DFT results

Crystal  Case  Method  Remark  Result
Cl migration along the Σ9 (221)[1-10] symmetric tilt GB of bcc Mo  -  r²SCAN  this method missed its lab check  energy of substitutional Cl above the most favourable Cl configuration there 0.11 eV; energy of the Cl–vacancy complex on Mo sites above the most stable Cl configuration there 0.20 eV; energy of the Cl interstitial/interstitialcy relative to the lowest-energy Cl configuration there 0.00 eV
Cl diffusion along the coincidence interface of Rh(111) with Al-terminated α-Al2O3(0001)  matched at 3:1 surface cells, rotated by 30°, Al2O3 strained by -2.2% and -2.2%  RPBE  the same calculation in r2SCAN missed its lab check; an idealized interface; the cell's two interfaces act on each other across the thin layer  energy of substitutional Cl above the most favourable Cl configuration there 0.75 eV; energy of the Cl–vacancy complex on Rh sites above the most stable Cl configuration there 0.00 eV
Cl diffusion along the Σ3 (112)[1-10] symmetric tilt grain boundary in fcc Cu  -  GGA-PBEsol  the same calculation in r2SCAN missed its lab check  energy of substitutional Cl above the most favourable Cl configuration there 0.00 eV; energy of the Cl–vacancy complex on Cu sites above the most stable Cl configuration there 0.33 eV; energy of the Cl interstitial/interstitialcy relative to the lowest-energy Cl configuration there 0.71 eV